| Crystal | Symmetry | Case | Method | Remark | E_form [eV] |
|---|---|---|---|---|---|
| rhombohedral Ba-Rh-Pt-Ga compound BaRhPt2Ga4 | R-3m, no. 166 | neutral Ga-site vacancy (13-fold site), 32-atom cell, μi = μi(pure element) | r2SCAN meta-GGA | - | 1.32 |
| tetragonal calcium nickel gold nitride (Ca2NiAuN) | P4/mmm, no. 123 | neutral Au-on-Ni antisite, 30-atom cell, μi = μi(pure element) | r2SCAN meta-GGA | - | 1.00 |
| orthorhombic barium scandium copper telluride (BaScCuTe3) | Cmcm, no. 63 | neutral Sc self-interstitial, 36-atom cell, μi = μi(pure element) | HSE06 hybrid DFT | doubtful: it includes the strain energy of another functional's geometry | 1.95 |
| cubic Ba-Ca compound Ba3Ca | Fm-3m, no. 225 | neutral Ca self-interstitial, Ba-rich limit, 32-atom supercell | DFT (PBEsol) | - | 1.23 |
| rhombohedral In6PAs5 | R3, no. 146 | neutral As-on-P antisite, 48-atom cell, μi = μi(pure element) | DFT (PBEsol) | - | 0.01 |
| Ag3Zn3Al2 | C2/m | neutral Al-on-Ag antisite (14-fold site), 32-atom cell, from the pure elements | DFT-LDA | doubtful: it includes the strain energy of another functional's geometry | 0.38 |
| CuTi2O5 | C2/c | neutral Cu vacancy, 32-atom cell, from the pure elements | vdW-DF-cx | doubtful: it includes the strain energy of another functional's geometry | 1.90 |
| orthorhombic barium silicide (BaSi) | Pnma, no. 62 | neutral Si-site vacancy, Si-rich limit, 32-atom supercell | PBEsol+D3 | doubtful: it includes the strain energy of another functional's geometry | 1.73 |
| trigonal gold silver fluoride (AuAgF6) | P312, no. 149 | neutral Cu interstitial, 24-atom cell, μi = μi(pure element) | r2SCAN+rVV10 | - | -2.39 |
| triclinic strontium calcium indium arsenide (Sr2CaIn2As4) | P-1, no. 2 | neutral In-on-As antisite (next to 1 Ca, 3 In and 3 Sr), 36-atom cell, μi = μi(pure element) | BEEF-vdW | doubtful: it includes the strain energy of another functional's geometry | 1.83 |
| rhombohedral InAl4AsSb4 | R3m, no. 160 | neutral Sb-site vacancy (site 2 of 4), 70-atom cell, μi = μi(pure element) | r2SCAN meta-GGA | doubtful | 3.11 |
| trigonal Sc-Hf-Ir compound Sc2HfIr2 | P-3m1, no. 164 | neutral B interstitial, 45-atom cell, μi = μi(pure element) | DFT (PBEsol) | - | 0.98 |
| monoclinic Pd-Cu-Sn compound Pd4Cu3Sn2 | C2/m, no. 12 | neutral Sn-site vacancy, 36-atom cell, μi = μi(pure element) | BEEF-vdW | doubtful: it includes the strain energy of another functional's geometry | 1.42 |
| rhombohedral Sr-Pt-Pd compound Sr2PtPd3 | R-3m, no. 166 | neutral H interstitial, 24-atom cell, μi = μi(pure element) | rev-vdW-DF2 | doubtful: it includes the strain energy of another functional's geometry | 0.16 |
| tetragonal Cr-Al compound Cr3Al4 | I4/mmm, no. 139 | neutral Al-site vacancy (next to 8 Al and 6 Cr), Cr-rich limit, 35-atom supercell | r2SCAN meta-GGA | doubtful: the cells may be in different spin or electronic states, so their differences needn't come from the stated change | 0.56 |
| tetragonal calcium platinum gold germanide (Ca2Pt3AuGe4) | P-4m2, no. 115 | neutral Au self-interstitial, 30-atom cell, μi = μi(pure element) | DFT (PBEsol) | - | 1.69 |
| orthorhombic Hf-Cr-Al compound HfCrAl4 | Pmma, no. 51 | neutral N interstitial, 24-atom cell, μi = μi(pure element) | DFT (PBEsol) | - | -1.32 |
| tetragonal Ti-Rh-Zn compound Ti2Rh9Zn | P4/mmm, no. 123 | neutral Zn-site vacancy, 48-atom cell, μi = μi(pure element) | PET-MAD-S 1.6 (machine-learned potential) | - | 2.85 |
| monoclinic Cu5AsSe6 | C2/m, no. 12 | neutral Se-site vacancy (site 2 of 2), 36-atom cell, μi = μi(pure element) | PET-OMAD-S (machine-learned potential) | - | 1.19 |
| monoclinic TaW3S3Se5 | Pm, no. 6 | neutral W-site vacancy (next to 1 S and 5 Se), 24-atom cell, μi = μi(pure element) | DFT-LDA | doubtful: it includes the strain energy of another functional's geometry | 4.59 |
| orthorhombic Cs-Li-Bi compound Cs2LiBi | Cmcm, no. 63 | neutral Bi-site vacancy, 32-atom cell, μi = μi(pure element) | r2SCAN meta-GGA | - | 3.29 |
| monoclinic magnesium cadmium zinc selenide (MgCdZnSe3) | Cm, no. 8 | neutral Se-on-Mg antisite, 36-atom cell, μi = μi(pure element) | DFT (PBEsol) | - | 3.85 |
| hexagonal Ti-Al compound Ti2Al | P63/mmc, no. 194 | neutral Ti-site vacancy (14-fold site), Al-rich limit, 36-atom supercell | MACE-MPA-0 (machine-learned potential) | - | 1.77 |
| orthorhombic Si6CGe5 | C222, no. 21 | neutral Ge self-interstitial, 24-atom cell, μi = μi(pure element) | SevenNet-0+D3(BJ) (machine-learned potential) | - | 1.80 |